Computed values

Formula & Space group & experiment & Method & Remark & Result \\
\hline
Sn2TiTe6 & P-3m1, No. 164 & - & HSE06+D3(BJ) & without LO-TO splitting & ω_max(Γ) 264 cm⁻¹ \\
4H-zinc sulfide & P63mc, No. 186 & band gap 3.85 eV (4H) & HSE12 & - & computed band-gap energy 3.82 eV \\